Hf2 Mo1 Zn2 [Cmmm], titanium dopant on a molybdenum site, 1 in 7 by r2SCAN+SOC (remark: doubtful: it includes the strain energy of another functional's geometry) → substitution energy -0.03 eV
TaNiGa [P-6m2], (11-20) surface, 6.2 Å film by PBEsol+DMFT → theoretical band gap E_g 0.00 eV
Mn1 O6 V2 Zr1 [R3], neutral interstitial hydrogen atom, 40-atom cell by r2SCAN → total magnetization of the cell 3 μB, max. atomic spin moment m_s 4.251 μB
Co12 P7 Y2 [P6̄], arsenic dopant on a phosphorus site (site 1 of 3), 1 in 14 by r2SCAN (remark: doubtful: the cells may differ in a second way, such as a distortion that only some of them made, so their differences needn't come from the stated change) → near-Fermi-level density of states (DOS, window half-width ≈ 0.4 eV) 0.464 states/eV per atom, spin polarization ratio near the Fermi energy 12.57 %, total magnetization of the cell 12.4 μB, max. atomic spin moment m_s 1.243 μB
ordered Ba₂Hf₀.₅Zr₀.₅O₄ [Cmmm] by HSE06+BSE → BSE refractive index at 589 nm 2.147
Al6 Ga1 N8 Y1 [P4̄2m] by GW (G0W0 from r2SCAN) → theoretical maximum gap around the Fermi energy 3.846 eV, theoretical energy separation between the highest filled and lowest empty states 3.846 eV
Al1 Cu3 Pt4 [C2/m], (100) slab, 9.9 Å film by HSE06 → work function Φ 4.96 eV
S3 Sn1 Sr1 [R3̄], (112̄0) slab, 6.8 Å film by r2SCAN → E_surf 0.33 J/m2
As1 Mg2 Ni3 [P6₃/mmc], (101̄0) slab, 12.9 Å film by HSE06 (remark: doubtful: it includes the strain energy of another functional's geometry) → E_surf 1.47 J/m2
1T-SiTe2 [P-3m1], Ir substituting for Si, 1 in 9 by OFR2 (remark: doubtful: it includes the strain energy of another functional's geometry) → substitution energy -1.64 eV
Cd2 Se3 Zn1, (110)-cut slab, about 8 Å thick ({21-30} on the underlying hexagonal axes), with Te for the outermost Se by HSE06 → theoretical direct gap E_g,dir 2.606 eV
C1 Mn8 N1 [Fm3̄m] by BEEF-vdW (remark: doubtful) → formation energy from the elements 0.07 eV per atom